Computed values

1. LaAuO(101) slab [P4/nmm], 3.5 Å thin film: r2SCAN+D3(BJ)-ATM ionization potential 3.90 eV